Calculated properties

PBEsol (partly with r2SCAN force constants) + T-matrix gives La at the Al position (LaAl) in sapphire (aluminum(III) oxide) (charge q = 0, with off-site relaxation of La) (remark: not checked against measurements) a lowest phonon scattering resonance frequency (sharp or broad) from phase-shift analysis of 3.4 THz.